Simulation summary

Br7Cs3Mo (space group Cm) by r2SCAN+U+rVV10 → net magnetic moment μ 0.2 Bohr magnetons per atom